First-principles data

1. non-crystalline GeSeS (atomic ratio Ge:Se:S = 30:31:39): r2SCAN with HSE06's shift (remark: a learned potential made the glass; this method failed a lab check: Tauc gap, between like materials) theoretical band gap energy by the Tauc method 1.715 eV
2. non-crystalline Si–Mg–O–N (28.6 at.% Si, 12.8 at.% Mg, 35.7 at.% O and 22.8 at.% N): r2SCAN with HSE06's shift (remark: a learned potential made the glass) theoretical band gap energy by the Tauc method 5.325 eV, refractive index n at λ = 633 nm 1.741
3. amorphous Si50Li25Sr25 oxide: r2SCAN with HSE06's shift (remark: a learned potential made the glass) theoretical band gap energy by the Tauc method 6.219 eV, refractive index n at λ = 633 nm 1.598
4. non-crystalline Ta21.5Ge4.9Pb2.8Ti1.5O69.3: r2SCAN with HSE06's shift (remark: a learned potential made the glass) theoretical band gap energy by the Tauc method 4.594 eV, refractive index n at λ = 633 nm 2.084
5. non-crystalline Hf24.8Ti4Ta2.7Mg2O66.4: r2SCAN with HSE06's shift (remark: a learned potential made the glass) theoretical band gap energy by the Tauc method 4.451 eV, refractive index n at λ = 633 nm 2.126
6. amorphous B52Si35Ca13 oxide: r2SCAN with HSE06's shift (remark: a learned potential made the glass) theoretical band gap energy by the Tauc method 7.231 eV, refractive index n at λ = 633 nm 1.511
7. non-crystalline Sn19.9Zr8.9In5.5O65.8: r2SCAN with HSE06's shift (remark: a learned potential made the glass) theoretical band gap energy by the Tauc method 3.014 eV, refractive index n at λ = 633 nm 2.098
8. non-crystalline GeSe (atomic ratio Ge:Se = 37:63): r2SCAN with HSE06's shift (remark: a learned potential made the glass; this method failed a lab check: Tauc gap, between like materials) theoretical band gap energy by the Tauc method 1.338 eV
9. non-crystalline Hf–Al–O–N (36.6 at.% Hf, 1.9 at.% Al, 31.9 at.% O and 29.5 at.% N): r2SCAN with HSE06's shift (remark: a learned potential made the glass) theoretical band gap energy by the Tauc method 3.363 eV, refractive index n at λ = 633 nm 2.448
10. non-crystalline GeAsSe (atomic ratio Ge:As:Se = 34:29:37): r2SCAN with HSE06's shift (remark: a learned potential made the glass; this method failed a lab check: Tauc gap, between like materials) theoretical band gap energy by the Tauc method 0.894 eV
11. non-crystalline Al21.6B18.4O60: r2SCAN with HSE06's shift (remark: a learned potential made the glass) theoretical band gap energy by the Tauc method 6.491 eV, refractive index n at λ = 633 nm 1.570
12. amorphous Ta61W39 oxide: r2SCAN with HSE06's shift (remark: a learned potential made the glass) theoretical band gap energy by the Tauc method 4.150 eV, refractive index n at λ = 633 nm 2.046
13. non-crystalline In17.8Sn10.2Si8.3O63.7: r2SCAN with HSE06's shift (remark: a learned potential made the glass) theoretical band gap energy by the Tauc method 2.683 eV, refractive index n at λ = 633 nm 1.959
14. amorphous Si83Zr17 oxynitride with 76% N: r2SCAN with HSE06's shift (remark: a learned potential made the glass) theoretical band gap energy by the Tauc method 3.788 eV, refractive index n at λ = 633 nm 2.062
15. amorphous Si53Al47 oxynitride with 28% N: r2SCAN with HSE06's shift (remark: a learned potential made the glass) theoretical band gap energy by the Tauc method 5.476 eV, refractive index n at λ = 633 nm 1.718
16. amorphous Hf53Y33Zr14 oxide: r2SCAN with HSE06's shift (remark: a learned potential made the glass) theoretical band gap energy by the Tauc method 5.427 eV, refractive index n at λ = 633 nm 2.065